PbMgSe2 (Pmn21, no. 31) was studied in rev-vdW-DF2, where its E_compound − E_competing phases equals 47 meV per atom. Within r2SCAN, CsLuF4 (Cmcm, no. 63) is found to have an E_compound − E_competing phases of 18 meV per atom. Within r2SCAN, YZrCN (P4/mmm, no. 123) is found to have an E_compound − E_competing phases of 105 meV per atom and a density of states at the Fermi energy of 0.07 per eV per atom. Within r2SCAN, LiCu3Ga2 (P-3m1, no. 164) is found to have an E_compound − E_competing phases of 33 meV per atom and a density of states at the Fermi energy of 0.20 per eV per atom.